Ir7Co (Fm-3m), Pd substituting for Co, 1 in 4 / GGA-PBEsol / ΔE_sub: 0.3 eV
Au7In3 (P-3c1), Hg_Au (next to 7 Au and 3 In), substituted fraction x = 1/42 / vdW-DF3-opt2 (remark: doubtful: it includes the strain energy of another functional's geometry) / ΔE_sub: 0.4 eV
gamma-GaSe (R3m), Ru substituting for Se (site 2 of 2), 1 in 14 / r²SCAN+rVV10 / ΔE_sub: 4.5 eV
Li4BaAs2 (R-3m), Si substituting for As, 1 in 14 / r²SCAN+D3(BJ) / ΔE_sub: 3.2 eV